DFT results

DFT-r2SCAN predicts that tetragonal MgV2O4 [I4_1/amd] (P = 2.5 GPa) has a total magnetic moment per atom of 0.0 Bohr magnetons per atom. vdW-DF gives rhombohedral Ca4Co3Ir3Pb2 [R-3m] (under biaxial strain of +1% in the (0001) plane) a total magnetic moment per atom of 0.3 Bohr magnetons per atom. rev-vdW-DF2 predicts that rhombohedral Li2RuBr6 [R-3] has a total magnetic moment per atom of 0.2 Bohr magnetons per atom. BEEF-vdW gives rhombohedral V3NiS6 [R-3] (remark: doubtful) a total magnetic moment per atom of 0.3 Bohr magnetons per atom. HSEsol gives NpO2 [Fm-3m] a total magnetic moment per atom of 1.0 Bohr magnetons per atom. DFT-PBEsol predicts that monoclinic Na2ScTiO4 [P2/m] has a total magnetic moment per atom of 0.1 Bohr magnetons per atom. DFT-r2SCAN predicts that Ir7Ni3 [C2/m] (+2.25% biaxial strain in the (001) plane) has a total magnetic moment per atom of 0.5 Bohr magnetons per atom. DFT-PBEsol predicts that rhombohedral H4MnAs3NS6 [R3] (biaxially strained by +2.25% in the (0001) plane, cell otherwise fixed) has a total magnetic moment per atom of 0.3 Bohr magnetons per atom. DFT (LDA) gives orthorhombic IrRhNiAg [Cmm2] a total magnetic moment per atom of 0.0 Bohr magnetons per atom. DFT-r2SCAN gives tetragonal Hf2MnAu9 [P4/mmm] a total magnetic moment per atom of 0.4 Bohr magnetons per atom. DFT-HSE06 gives orthorhombic TiHf2VO8 [C222] (under biaxial strain of +1% in the (100) plane) a total magnetic moment per atom of 0.1 Bohr magnetons per atom. LDA (VWN) predicts that L12 Fe3Ga [Pm-3m] (uniaxial strain ∥ [111]: +1.5%, transverse dimensions constant) has a total magnetic moment per atom of 1.7 Bohr magnetons per atom. DFT-r2SCAN predicts that AlB2-type chromium diboride [P6/mmm] has a total magnetic moment per atom of 0.7 Bohr magnetons per atom. DFT (LDA) predicts that triclinic C14H8Fe2N6O4S4 [P-1] (P = 6 GPa) has a total magnetic moment per atom of 0.1 Bohr magnetons per atom. DFT-PBEsol gives orthorhombic Ce2Cu2AlGa5 [Amm2] a total magnetic moment per atom of 0.1 Bohr magnetons per atom. DFT-HSE06 predicts that MnGe [P213] (+3% uniaxial strain along [001], other dimensions held) has a total magnetic moment per atom of 1.5 Bohr magnetons per atom. Experiment gives unstrained MnGe (B20, P213) a saturation moment per atom of 0.95 μB (in a saturating field, 5 K, approximate; field-induced technical saturation above about 13 T, helimagnet, magnetization curves).